First-principles data

r2SCAN gives CaAuZn3 (space group C2/c) an electronic density of states near the Fermi level (within about 0.4 eV) of 0.421 states/eV per atom. HSEsol predicts that the neutral point defect V_Se (site 1 of 3) in ordered Hf0.75Zr0.25Se0.75Te1.25 (space group P3m1) (simulation box of 48 atoms) has an electronic density of states near the Fermi level (within about 0.4 eV) of 0.190 states/eV per atom. LDA (VWN) predicts that Ba2SnPbRh2Ge4 (space group Amm2) has an electronic density of states near the Fermi level (within about 0.4 eV) of 0.442 states/eV per atom. HSE06 predicts that the point defect Ag_Cu (4-fold site) in Cu3InO6 (space group Cmmm) (site fraction 1/9) has an electronic density of states near the Fermi level (within about 0.4 eV) of 0.003 states/eV per atom, a total spin magnetic moment of the cell of 12 μ_B and a maximum site-projected spin moment of 1.083 μ_B. PBEsol gives V substituting for Zr in ZrTiZnGa (space group I-4m2) (1 in 8) an electronic density of states near the Fermi level (within about 0.4 eV) of 0.777 states/eV per atom. r2SCAN predicts that the point defect Sc_Ca in ordered Sr0.5Ca0.5RhGe (space group P4mm) (site fraction 1/4) has an electronic density of states near the Fermi level (within about 0.4 eV) of 0.536 states/eV per atom. r2SCAN predicts that the neutral point defect Sb_Au in La2AuSb4 (space group P-4m2) (simulation box of 28 atoms) has an electronic density of states near the Fermi level (within about 0.4 eV) of 0.371 states/eV per atom. LDA gives Ag4Al5 (space group C2/m) an electronic density of states near the Fermi level (within about 0.4 eV) of 0.324 states/eV per atom. r2SCAN gives the neutral point defect V_Sb in AuBi2Sb (space group R-3m) (simulation box of 28 atoms) an electronic density of states near the Fermi level (within about 0.4 eV) of 0.457 states/eV per atom. LDA gives MoAl5 (space group R-3c) an electronic density of states near the Fermi level (within about 0.4 eV) of 0.274 states/eV per atom. HSE06 predicts that Ti6C3SO (space group C2) has an electronic density of states near the Fermi level (within about 0.4 eV) of 0.319 states/eV per atom and an energy relative to the composition-weighted average of Ti6C3O2 and Ti6C3S2 in their C2/m forms of 60.68 meV atom⁻¹. optB88-vdW gives the point defect Pd_Ni (site 1 of 3) in TaNi7 (space group P-6m2) (site fraction 1/21) an electronic density of states near the Fermi level (within about 0.4 eV) of 1.367 states/eV per atom. r2SCAN predicts that the point defect N_C (next to 2 Ta and 4 Ti) in ordered TiTa0.5Nb0.5C2 (space group Pmmm) (site fraction 1/16) has an electronic density of states near the Fermi level (within about 0.4 eV) of 0.277 states/eV per atom. HSE06 gives the point defect Ir_Zn in Ti2ZnN (space group P63/mmc) (site fraction 1/8) an electronic density of states near the Fermi level (within about 0.4 eV) of 0.366 states/eV per atom. r2SCAN gives Pd4Al7Co (space group Immm) (close pair) (remark: doubtful) an electronic density of states near the Fermi level (within about 0.4 eV) of 0.400 states/eV per atom, a spin polarization ratio near the Fermi energy of -6.91 %, a total spin magnetic moment of the cell of 4.021 μ_B and a pair association energy (negative favors association) of -0.190 eV. WC gives the neutral point defect Ba_i in Ba4As (space group I4/m) (simulation box of 25 atoms) an electronic density of states near the Fermi level (within about 0.4 eV) of 0.934 states/eV per atom. r2SCAN gives the neutral point defect V_C (next to 6 Ti) in ordered Hf0.5Ti1.5C (space group P-3m1) (simulation box of 36 atoms) an electronic density of states near the Fermi level (within about 0.4 eV) of 0.782 states/eV per atom. r2SCAN+SOC gives the neutral point defect V_La in La2Pd4ZnAl3 (space group C222) (simulation box of 30 atoms) an electronic density of states near the Fermi level (within about 0.4 eV) of 0.605 states/eV per atom. N12 predicts that the neutral point defect Al_Ti in TiW2Al5 (space group P4/mmm) (simulation box of 32 atoms) has an electronic density of states near the Fermi level (within about 0.4 eV) of 0.593 states/eV per atom. r2SCAN gives the neutral point defect V_Te (site 1 of 2) in La6AsP2Te3 (space group P-1) (simulation box of 36 atoms) an electronic density of states near the Fermi level (within about 0.4 eV) of 0.481 states/eV per atom. PBEsol gives Au5CuSn6 (space group P-31m) an electronic density of states near the Fermi level (within about 0.4 eV) of 0.356 states/eV per atom. rVV10 gives the point defect Cl_S (site 5 of 5) in ordered SnS1.25Se0.25Te0.5 (space group Pm) (site fraction 1/10) an electronic density of states near the Fermi level (within about 0.4 eV) of 0.357 states/eV per atom. SCAN+rVV10 gives the neutral point defect V_Ag in La2AgAl7 (space group P4mm) (simulation box of 40 atoms) an electronic density of states near the Fermi level (within about 0.4 eV) of 0.339 states/eV per atom. HISS gives CaCo4P2 (space group P42/mnm) an electronic density of states near the Fermi level (within about 0.4 eV) of 0.379 states/eV per atom.